Simulation summary

1. O vacancy filled by one H in amorphous In-Ga-Zn oxide, In:Ga:Zn atomic ratio 2:1:3, q = +1, d(H–In) = 1.97 Å, 2.04 Å, d_min(H···O) = 2.52 Å: DFT (r2SCAN) (remark: a learned potential made the glass; this method's wavenumbers just missed their lab check) frequency of the highest harmonic H mode 1221 cm⁻¹, net Bader charge of H -0.50 e
2. sapphire (Al2O3), substitutional Se impurity at the O site, N↑ − N↓ equivalent to 0 μB at q = +2 and 1 μB at q = +1: DFT (r2SCAN) (remark: one charge is never the lowest (negative U)) ΔQ in the one-dimensional configuration coordinate diagram (+2/+1) 7.44 amu^½ Å, max. atomic displacement, +2/+1 0.78 angstrom
3. an isolated pair of neutral Si and Nb atoms, lowest electronic state found, relative to the separate atoms: scalar-relativistic ωB97M-V (remark: not checked against measurements) energy relative to the separated atoms at R = 1.8 Å 0.146 eV, energy relative to the separated atoms at R = 2 Å -1.860 eV
4. the gas-phase reaction MoO2Cl2(NCMe) → MoO2Cl2 + MeCN, NCMe: acetonitrile: a collision-limit estimate on CCSD(T)//PBE0-D3(BJ) (remark: not checked against measurements; at the collision or kT/h limit) upper-limit estimate of log10(k∞ / s⁻¹) at T = 200 °C 13.0
5. the third intermediate in the aqueous cleavage of the Si-N bond of Si(NH2)2F-NHSiH3 (a cluster model of silicon nitride) by H3PO4, 1 further explicit water, etchant at 1 mol/L, associative path; at this point: adduct: B3LYP-D4/C-PCM d(Si–N) for the bond to the leaving group 1.759 angstrom
6. amorphous InGaZnO4 of low density (4.75 g/cm³), Zn atom (bonded to 5 O; to 4 O without the defect; 3.89 Å from the defect) at interstitial H (charge -1; as H on metal; nearest metals Ga at 1.6 Å, Zn at 2.4 Å, Ga at 3.3 Å, Zn at 3.4 Å and Zn at 3.5 Å): LAK on r2SCAN geometries (remark: such values missed their lab check; a learned potential made the glass; usually not the lowest form at this charge) QCC C_Q for Zn-67 25.6 MHz
7. Ir in Fm-3m, cubic, C-H interstitial pair, 108-site supercell, pair separation 4.08 Å, 1 common host neighbor, C coordinated by 6 Ir and H by 6 Ir: DFT (r2SCAN) change in total relaxation volume on association of the two defects 0.2 Å3, largest shift in position of any host atom 0.12 angstrom, C Bader charge -0.61 e, shortest C-Ir interatomic distance 2.01 angstrom, H Bader charge -0.01 e, shortest H-Ir interatomic distance 1.79 angstrom
8. an isolated pair of neutral Rb and Ir atoms, lowest electronic state found, relative to the separate atoms: scalar-relativistic LDA (remark: not checked against measurements; lacks spin-orbit coupling, which matters here) energy relative to the separated atoms at R = 1.1 Å 138.4 eV, energy relative to the separated atoms at R = 1.2 Å 85.83 eV, energy relative to the separated atoms at R = 1.3 Å 52.95 eV, energy relative to the separated atoms at R = 1.4 Å 32.08 eV, energy relative to the separated atoms at R = 1.5 Å 18.75 eV, energy relative to the separated atoms at R = 1.6 Å 10.30 eV
9. clean (0001) surface of cobalt, C atom (in C4H4S; bonded to H and C, and to 3 Co of the surface) of reacted thiophene (rearranged), surface concentration Γ = 1.19 nm⁻²: RPBE ΔSCF on r2SCAN+rVV10 geometries (remark: not checked against measurements; other products may be lower) core-level C 1s binding-energy shift (relative to C bonded to H, C and S in gaseous thiophene, after adding the adsorbate-free surface's work function) -2.08 eV
10. C1 P1 V3 in Cmcm, orthorhombic, relaxed using the r2SCAN functional, a the shortest axis and b the longest: hybrid DFT (HSE06) ρλ along the a axis at constant λ 11.3 ×10⁻¹⁶ Ω m², ρλ along the b axis at constant λ 25.1 ×10⁻¹⁶ Ω m², ρλ along the c axis at constant λ 8.86 ×10⁻¹⁶ Ω m², resistivity × mean free path (constant MFP, based on direction-averaged conductivity) 12.5 ×10⁻¹⁶ Ω m²
11. gas-phase silylation Ni(CH2CHCH2)Cp + Si2H6 → Ni(SiH3)Cp + SiH3CH2CHCH2: r2SCAN-D4//ωB97X-D3(BJ) (remark: not checked against measurements) ΔHr(T = 298 K) 104.4 kJ mol⁻¹
12. adsorbed MoCl5 on a bare monoclinic ZrO2 (-111) surface, 0.75 intact molecules per nm²: HSE06-D3//r2SCAN+rVV10 (remark: not checked against measurements; at best metastable, as a reacted form is lower in r2SCAN+rVV10) adsorption energy, defined as E(adsorbate/surface) − E(surface) − E(free adsorbate) -3.82 eV
13. amorphous SiO2 with 4.1 OH/nm², reaction [C11H19O2]* + Ru(tmm)(CO)3 → [C11H19O2]Ru(tmm)(CO)2* + CO (Ru(tmm)(CO)3 = tricarbonyl(trimethylenemethane)ruthenium) at a full inhibitor layer of 2,2,6,6-tetramethyl-3,5-heptanedione (enol) (bound by Hthd + OH* → C11H19O2* + H2O; 1.4 per nm²), less one molecule per cell,, 10 Pa gas pressure, 1.45 nm² cell: transition-state theory on ωB97M-V//r2SCAN+rVV10 (remark: not checked against measurements; from a constrained structure, not a true saddle; one patch of a glass that a learned potential made; the slab has a lower form; with estimated vibrations) log10 of the first-order rate constant for reaction of the adsorbed species, in s⁻¹, at 250 °C -28.3
14. bare RuAl(110), C atom (bonded to H and 2 C, and to Ru of the surface) of intact adsorbed Ru(EtCp)2, coverage 1.00 per nm²: r2SCAN on r2SCAN+rVV10 geometries (remark: partly dissociated, with a bond stretched by over 18%; at best metastable, as a reacted form is lower) Bader atomic charge q(C) in the electronic ground state -0.31 e, Bader charge on C in the core-hole state, including the charge of the hole -1.28 e, adsorbate Bader electron gain in the core-hole state (overstates charge transfer) 0.84
15. H at the asymmetric 61.9° grain boundary (1 -5 5)/(-7 -1 1) (Σ17) in fluorite CoSi2, lowest configuration found in the search, areal density 3.96 solute atoms/nm²: r2SCAN + Landauer transport (remark: this method missed its lab check on pure metals' clean boundaries; may depend on the cell's size; may not be converged) change in specific resistance relative to the clean grain boundary -0.26 fΩ m², RA product 2.70 fΩ m², average probability that an electron coming from the (1 -5 5) grain is reflected 68.4 %, average probability that an electron coming from the (-7 -1 1) grain is reflected 68.1 %, G/A (Landauer) 0.2526 ×10¹⁵ S/m²
16. gaseous RuF2Cl2⁺, doublet, cation of: dichlorodifluororuthenium: ωB97X-D3(BJ) Ru Hirshfeld charge 0.93 e, Hirshfeld (stockholder) charge of each F atom -0.09 e, Hirshfeld (stockholder) charge of each Cl atom 0.13 e, Ru Hirshfeld spin population 0.62, Hirshfeld spin population on each F atom 0.07, Hirshfeld spin population on each Cl atom 0.12